Simulation summary

crystal & space group & method & reflectivity at 450 nm [%] & reflectivity at 550 nm [%] & reflectivity at 633 nm [%] & reflectivity at 650 nm [%] \\
\hline
tetragonal Ti$_{6}$MoPd & I4/mmm & DFT (r2SCAN) & 55 & 57 & 57 & 57 \\